ReO3-type ScF<sub>3</sub> was studied in PBE0, where its theoretical smallest direct gap equals 10.11 eV.
Within HSE06+BSE, Mg2As2O7 (P-1) is found to have an E<sub>b</sub>^exc of the direct-exciton ground state of 1.144 eV, a lowest bright exciton energy of 4.015 eV and a n at 589 nm including e–h interaction of 1.815.
Within HSE06 hybrid DFT, Sn4C3O (R-3m) is found to have a cell volume per atom of 14 Å^3/atom.
Within rev-vdW-DF2, TiMo<sub>2</sub>Se<sub>6</sub> (P3m1) is found to have an electronic DOS in a window of about ±0.2 eV centered on the Fermi energy of 0.192 states/eV per atom.
AgYS2 (Amm2) was studied in PET-OMat-S (machine-learned potential) (remark: without LO-TO splitting), where its top zone-centre optical mode equals 331 cm-1.
EuCuTeF (P4/nmm) was studied in PBEsol+SOC, where its largest local magnetic moment (spin contribution) equals 6.607 μB and its largest single-atom μ<sub>orb</sub> (magnitude) equals 0.082 μB.
Within HSE06 hybrid DFT, NbW4CrN6 (P-6m2) (spins alternating (10-10) planes) is found to have an electronic DOS in a window of about ±0.4 eV centered on the Fermi energy of 0.298 states/eV per atom and a largest local magnetic moment (spin contribution) of 3.213 μB.
Within r2SCAN meta-GGA, FeRhAu (P4/nmm) is found to have an electronic DOS in a window of about ±0.2 eV centered on the Fermi energy of 0.986 states/eV per atom, a degree of spin polarisation around E<sub>F</sub> of -15.58 % and a largest local magnetic moment (spin contribution) of 3.133 μB.